DFT results

When hexagonal NbIrSi in P-62m is calculated with MACE-MPA-0 (machine-learned potential), the lowest optical phonon at the zone centre (negative if imaginary) is 79.79 cm⁻¹.
We ran PET-OMAD-S (machine-learned potential) on rhombohedral AgSbSeS in R3m and found that its lowest optical phonon at the zone centre (negative if imaginary) is 69.24 cm⁻¹.
We ran DFT-PBEsol on monoclinic Na<sub>3</sub>Nb<sub>2</sub>S<sub>11</sub> in C2/c and found that its lowest optical phonon at the zone centre (negative if imaginary) is 14.23 cm⁻¹.
When InGa2AlSb4 in P-42m is calculated with DFT-PBEsol, the lowest optical phonon at the zone centre (negative if imaginary) is 41.18 cm⁻¹.